Computed values

| Formula | Symmetry | Case | Method | Remark | Total energy with respect to the P-3m1 configuration with 33% unlike-atom pairs [meV atom⁻¹] |
|---|---|---|---|---|---|
| Sc3C2F | P-3m1 | P3m1 order with 33% unlike pairs | SevenNet-l3i5 (machine-learned potential) | - | -0.001 |
| Zr<sub>4</sub>Nb<sub>2</sub>C<sub>3</sub>N<sub>3</sub> | P3m1, #156 | - | revPBE | doubtful: it includes the strain energy of another functional's geometry | 0.878 |
| BaSr<sub>2</sub>O<sub>3</sub> | P-3m1, #164 | ordered P3m1 structure with 33% unlike-atom pairs | DFT (PBEsol) | - | -0.001 |
| BaCa2F6 | P-3m1 | P3m1 order with 33% unlike pairs | PET-MAD-S 1.6+D3(BJ) (machine-learned potential) | - | 0.827 |